Computed values

Si(111) terminated with 1 ML Cl (one per top Si atom) and carrying an extra 6.9 Cl/nm², removal of one surface atom as SiCl4(g), 1.15 nm² slab cell
functional: HSE06//r2SCAN+rVV10
remark: not checked against measurements; a rebuilt layer, which a real surface needn't reach; an upper bound
E_rem, lowest value among the sites found, any ligands sourced from the surface: 0.32 eV

bare, unpassivated (0001) surface of the α polymorph of Al2O3, surface Al atom (bonded to 3 O, and to O of the adsorbate; 0.5 Å above the adsorbate-free surface's top heavy atom) beside reacted acetic acid (split into C2H3O2 (on Al) and H (on O)), coverage 0.73 × 10¹⁴ cm⁻²
functional: HSE06 ΔSCF on r2SCAN+rVV10 geometries
remark: other products may be lower
Al 2p3/2 relative binding energy (substrate line set to zero): 0.16 eV

amorphous InGaZnO_x (In/Ga/Zn molar ratio 1/3/2), O atom (of a hydroxyl; neighbours Ga at 1.88 Å (which has 4 O), Zn at 1.97 Å (4 O), Zn at 2.39 Å (5 O); H at 0.981 Å; 0.98 Å from the defect) at interstitial H (charge +1; as a hydroxyl; nearest metals Ga at 2.3 Å, Zn at 2.4 Å, Zn at 2.7 Å, Zn at 2.7 Å and Ga at 3.2 Å)
functional: HSE06 ΔSCF on r2SCAN geometries
remark: a learned potential made the glass; without the cell's charged background, about 0.2 eV higher per unit of positive charge
O 1s core-level shift (CLS) from the mean O binding energy in the pristine film: 2.14 eV

Ru [P63/mmc], Ir solute–vacancy exchange jump into a neighboring Ru site, jump vector (0.33, 0.67, 0.5) in fractional coordinates, jump length 2.64 Å
functional: LAK + a wind-force scattering model
remark: the same calculation in r2SCAN missed its lab check; its sign is often wrong in transition metals
electron-wind coefficient K = Z*_wind ρ for current along the jump (negative for a push along the electron flow): 102 μΩ cm

hydroxylated monoclinic HfO2 (-111) facet with 2.3 terminal OH and 2.3 μ-OH groups per nm², C atom (bonded to 3 H and In, and to Hf of the surface) of intact adsorbed InMe3, coverage 0.76 × 10¹⁴ cm⁻²
functional: r2SCAN+rVV10
shortest C–H bond length: 1.09 angstrom
maximum bond distance r_max(C–H): 1.10 angstrom
length of the C–In bond: 2.49 angstrom
adsorbate–surface C–Hf bond length: 2.41 angstrom
height h above the top non-H atom of the adsorbate-free slab: 0.8 angstrom

clean Cu2O(111) surface, ordered monolayer of the amine C10H6F17N (R-NH2 → RNH2*, R = 1H,1H,2H,2H-perfluorodecyl), grafting density 1.61 molecules/nm², 1 per simulation cell
functional: r2SCAN+rVV10 on rev-vdW-DF2 geometries
remark: not checked against measurements; a non-stoichiometric surface may be more stable; includes a rearrangement of the surface; the reference surface relaxed to a lower form
monolayer formation energy per molecule from the uncoated substrate and the vapor (negative values favorable): -2.73 eV

wurtzite ZnO containing 8.33 at.% calcium relative to total cations, (0001) film, in-plane biaxial strain -1%, a single quasi-random Zn44Ca4O48 configuration
functional: r2SCAN+rVV10
effective number of nearest neighbors of Zn: 4.0
mean bond length of zinc atoms: 1.965 angstrom
effective number of nearest neighbors of Ca: 4.0
mean bond length of calcium atoms: 2.190 angstrom
effective number of nearest neighbors of O: 3.9
mean bond length of oxygen atoms: 1.973 angstrom

MoAl5 [P6322], r2SCAN structure
functional: LAK + Boltzmann transport with a constant mean free path
remark: the same calculation in r2SCAN missed its lab check; a component's sign depends on the scattering that is assumed
ordinary R_H at 295 K (H ∥ a, low-field limit, negative if electron-like): -5.07 ×10⁻¹⁰ m³/C
R_H (ordinary, B → 0, B ∥ c, T = 295 K, negative if electron-like): 0.287 ×10⁻¹⁰ m³/C
directional mean of the ordinary Hall coefficient for ω_cτ ≪ 1 at 295 K (R_H < 0 for electrons): -3.28 ×10⁻¹⁰ m³/C

gaseous GaHF2, name: difluorohydridogallium
functional: B2GP-PLYP-D3(BJ)//ωB97X-D3(BJ)
remark: not checked against measurements
IP_ad (cation rearranges during geometry optimization): 10.11 eV
adiabatic electron affinity (AEA): 0.94 eV
anion VDE: 2.13 eV

amorphous InGaZnO4, O atom (bonded to 2 In and 2 Zn; 2.60 Å from the defect) at an O vacancy holding one H (charge -1; as H on metal; the missing O was bonded to 3 In and 1 Zn; nearest metals Zn at 1.6 Å, In at 2.0 Å, In at 2.3 Å, In at 2.5 Å and Ga at 3.6 Å)
functional: LAK on r2SCAN geometries
remark: such values missed their lab check; a learned potential made the glass; metals trap two of the electrons, and in HSE06 such forms are almost never as stable as charge +1
¹⁷O quadrupolar coupling constant C_Q: -2.11 MHz

Al [Fm-3m], Nb solute–vacancy exchange jump into a neighboring Al site, jump vector (0, 0.5, 0.5) in fractional coordinates, jump length 2.83 Å
functional: DFT (PBEsol)
remark: not checked against measurements
saddle-point energy relative to the initial state: 1.61 eV

B/P co-doped amorphous silica (3 B and 2 P per 14 Si, Si28B6P4O75 supercell), reaction P=O + NH3 → P(NH2)-OH of one molecule with one P=O bond, at the bond with the lowest TS energy found
functional: rev-vdW-DF2 on r2SCAN+rVV10 geometries
remark: barely checked against measurements; the glass is a bond-switching model; probably about 0.2 eV too low, to judge by coupled cluster on molecules
reaction barrier measured from the molecule's most stable state beside the bond: 1.33 eV

lone iridium adatom on suspended monolayer 1H-WSe2 with one oxygen dopant replacing an Se atom of the upper face
functional: RPBE on r2SCAN+rVV10 geometries
remark: not checked against measurements; the saddle is unconfirmed
permeation barrier across the sheet, referenced to the lowest-energy site: 2.03 eV

the gas-phase ion-pair formation e⁻ + TiMe4 → TiMe3⁺ + CH3⁻ + e⁻
functional: B2GP-PLYP-D3(BJ)//ωB97X-D3(BJ)
remark: not checked against measurements
0 K thermochemical limit for the reaction: 9.63 eV

H_i in a-Ga-Zn-O (Ga:Zn = 5:1), charge state q = +1, hydroxyl with r(O–Ga) = 1.88, 2.00 Å and r(H···O) = 1.75 Å to the next O
functional: DFT (r2SCAN)
remark: a learned potential made the glass; this method's wavenumbers just missed their lab check
O-H stretching frequency in the harmonic approximation: 3294 cm⁻¹
O-H bond length: 0.986 angstrom
Bader charge of H: 0.63 e

V2AlC MAX phase [P63/mmc], (10-10) top surface, current along [-12-10], single crystal with fully diffuse surfaces
functional: r2SCAN + a Boltzmann size-effect model
remark: not checked against measurements; its bulk resistivity comes from a calculation that missed its lab check
ρ_film (5 nm, 295 K): 22.5 μΩ cm
ρ_film (10 nm, 295 K): 18.4 μΩ cm
ρ_film (20 nm, 295 K): 16.1 μΩ cm